r²SCAN, with independent particles predicts that Sc3ZnO in Pm-3m, No. 221 has an optical constant k of the film at 193 nm of 1.71 and a Re(ñ) of the film at 193 nm of 0.83.
r²SCAN with the gap of HSE06, with independent particles gives double perovskite NaLa2IrO6 an optical constant k of the film at 193 nm of 0.26 and a Re(ñ) of the film at 193 nm of 2.54.
r²SCAN, with independent particles gives Ho2Tm2Ir3 in R-3m, No. 166 an optical constant k of the film at 193 nm of 2.39, a Re(ñ) of the film at 193 nm of 1.77 and a layer thickness d (OD = 3, λ = 193 nm) of 45 nm.
r²SCAN, with independent particles gives Nd2Ni2Ga in Immm, No. 71 an optical constant k of the film at 193 nm of 1.97 and a Re(ñ) of the film at 193 nm of 1.24.